Calculated properties

Crystal; Space group; Case; Theory; Remark; Result
ordered Hf0.75Zr0.25S2; C2/m, monoclinic; -; GLLB-SC; -; orientationally averaged effective hole mass (harmonic average) 0.724 m_e
ordered InCl0.5I0.5; Amm2, orthorhombic; (001)-plane biaxial strain: +3.6%, cell clamped out of plane; HSE06; -; theoretical lowest direct bandgap 1.900 eV
ordered Sn0.5Ge0.5Bi2Te4; C2/m, monoclinic; -2.25% (001) biaxial strain; MACE-MPA-0 (machine-learned potential); -; "strain energy E_s 4.759 meV per atom; direction-averaged in-plane stress σ_ip (positive for tension) -1.046 GPa"
LuScO3; P2/m, monoclinic; -; SevenNet-0 (machine-learned potential); -; ΔH_f -3.5 eV per atom
GeSi2S6; C222, orthorhombic; -; HSE06@PBE; -; theoretical band gap 2.3 eV
Li2Mn3SeO8; R-3m, rhombohedral; -; PBE+U; -; cell volume per atom 11 Å³/atom
Ta2NbCN2; Cm, monoclinic; ordering with Cm symmetry, 44% of pairs unlike; r²SCAN; doubtful: it includes the strain energy of another functional's geometry; energy per atom referenced to the Pm atomic arrangement -6.722 meV per atom
Co3NiSiPb; P3m1; -1.5% uniaxial strain along [0001]; PBEsol; -; cell volume per atom 13 Å³/atom
Cu2NiAl; Fm-3m; at 6 GPa; PBEsol; without LO-TO splitting; highest-frequency Γ mode without LO–TO splitting 330 cm⁻¹
zircon-type CaCrO4; -; -; PBEsol; -; static dielectric constant κ 8
LiCo2O3; C2/c, monoclinic; -; MACE-MPA-0 (machine-learned potential); -; incompressibility 101 GPa
ScAl3O6; Cm; on the lattice of GaAl3O6; PBE; -; "mean NN distance 1.827 angstrom; average distance from the Sc site to its 4 nearest neighbors 1.918 angstrom"
InAlO3; R32, rhombohedral; (0001)-plane biaxial strain: +1%, cell clamped out of plane; PBE+D3(BJ); -; CBM effective mass 0.26 m_e
Cd2SeTe; P-4m2; -; bond-order (force field); -; cell volume per atom 31 Å³/atom
SrInVO4; I4mm; at 2.5 GPa; SCAN; -; theoretical band gap 0.0 eV
alpha-Ta2C; P-3m1, trigonal; -1% (0001) biaxial strain; MS2; -; "average DOS within approximately ±0.2 eV of the Fermi level 0.221 states/eV per atom; strain energy E_s 5.376 meV per atom; direction-averaged in-plane stress σ_ip (positive for tension) -6.103 GPa"